Computed values

HSE06 ΔSCF on r2SCAN geometries predicts that an In atom (with a share of the trapped electrons; neighbours O at 2.07, 2.15, 2.19 and 2.30 Å; nearest metal In at 2.96 Å; 1.95 Å from the defect) at an O vacancy (charge 0; the missing O was bonded to 3 In; nearest metals In at 1.9 Å, In at 2.0 Å, In at 3.0 Å, Zn at 3.3 Å and In at 3.6 Å) in low-density a-InGaZnO₄ (ρ = 4.75 g/cm³) (remark: not checked against measurements; a learned potential made the glass) has an In 3d core-level binding energy shift relative to the In average in the defect-free film of -0.73 eV.